DFT results

* wurtzite GaN [P63mc], Sc on Ga's site next to interstitial H, charge +1: DFT-r2SCAN (remark: such values missed their lab check) ΔE_B(N 1s) relative to the perfect crystal (initial state, mean of 2 atoms 3.4 Å from the defect centre) 0.47 eV